Calculated properties

When an O atom (bonded to 3 Ga; 2.86 Å from the defect) at an O vacancy holding one H (charge -1; as H on metal; the missing O was bonded to 1 In and 2 Ga; nearest metals Ga at 1.7 Å, In at 1.8 Å, Ga at 2.1 Å, Ga at 3.0 Å and Ga at 3.5 Å) in amorphous InGaZnO_x (In/Ga/Zn molar ratio 2/3/1) is calculated with DFT-r2SCAN (remark: such values missed their lab check; a learned potential made the glass; the structure isn't a minimum in HSE06; metals trap two of the electrons, and in HSE06 such forms are almost never as stable as charge +1; includes a lasting rearrangement of the glass), the ¹⁷O NMR quadrupolar coupling parameter C_Q is 5.35 MHz and the electric-field-gradient (EFG) asymmetry η is 0.21.
We ran DFT-r2SCAN on an O atom (bonded to 3 In; to 4 In without the defect; 3.81 Å from the defect) at interstitial H (charge +1; as a hydroxyl; nearest metals In at 2.3 Å, In at 2.6 Å, In at 2.7 Å, In at 2.9 Å and In at 3.3 Å) in amorphous InGaZnO_x (In/Ga/Zn molar ratio 3/1/1) (remark: such values missed their lab check; a learned potential made the glass; includes a lasting rearrangement of the glass) and found that its ¹⁷O NMR quadrupolar coupling parameter C_Q is 3.89 MHz and its electric-field-gradient (EFG) asymmetry η is 0.58.
When an O atom (bonded to 2 In and 2 Zn; 3.33 Å from the defect) at interstitial H (charge +1; as a hydroxyl; nearest metals In at 2.6 Å, In at 2.6 Å, In at 2.6 Å, In at 2.8 Å and Zn at 2.8 Å) in amorphous indium zinc oxide with an atomic In:Zn ratio of 5:1 is calculated with DFT-r2SCAN (remark: such values missed their lab check; a learned potential made the glass; includes a lasting rearrangement of the glass), the ¹⁷O NMR quadrupolar coupling parameter C_Q is 2.47 MHz and the electric-field-gradient (EFG) asymmetry η is 0.82.
When an O atom (bonded to 3 In and 1 Ga; 3.78 Å from the defect) at an O vacancy holding one H (charge +1; as H on metal; the missing O was bonded to 2 In and 1 Ga; nearest metals Ga at 1.9 Å, In at 2.3 Å, In at 2.6 Å, In at 3.2 Å and In at 3.4 Å) in amorphous indium gallium oxide with an atomic In:Ga ratio of 2:1 is calculated with HSE06 on r2SCAN geometries (remark: such values missed their lab check; a learned potential made the glass), the ¹⁷O NMR quadrupolar coupling parameter C_Q is -3.52 MHz.
When an O atom (bonded to 3 In and 1 Ga at 1.92 to 2.20 Å) in amorphous InGaZnO_x (In/Ga/Zn molar ratio 1/1/2) (pristine, quenched model 7) is calculated with HSE06 on r2SCAN geometries (remark: such values missed their lab check; a learned potential made the glass), the ¹⁷O NMR quadrupolar coupling parameter C_Q is -2.60 MHz.
We ran HSE06 on r2SCAN geometries on an O atom (bonded to 2 Ga and 1 Zn at 1.83 to 1.95 Å) in amorphous InGaZnO_x (In/Ga/Zn molar ratio 2/1/2) (pristine, quenched model 5) (remark: such values missed their lab check; a learned potential made the glass) and found that its ¹⁷O NMR quadrupolar coupling parameter C_Q is 3.44 MHz.
We ran HSE06 on r2SCAN geometries on an O atom (bonded to 1 Ga and 2 Zn; to 1 Ga and 3 Zn without the defect; 2.95 Å from the defect) at an O vacancy (charge +2; the missing O was bonded to 2 Ga and 1 Zn; nearest metals Zn at 2.4 Å, Ga at 2.5 Å, Ga at 2.8 Å, Ga at 2.9 Å and Zn at 3.3 Å) in amorphous gallium zinc oxide with an atomic Ga:Zn ratio of 2:1 (remark: such values missed their lab check; a learned potential made the glass) and found that its ¹⁷O NMR quadrupolar coupling parameter C_Q is 5.02 MHz.
When an O atom (bonded to 2 In and 2 Zn at 1.95 to 2.31 Å) in amorphous indium zinc oxide with an atomic In:Zn ratio of 1:3 (pristine, quenched model 7) is calculated with HSE06 on r2SCAN geometries (remark: such values missed their lab check; a learned potential made the glass), the ¹⁷O NMR quadrupolar coupling parameter C_Q is 1.88 MHz.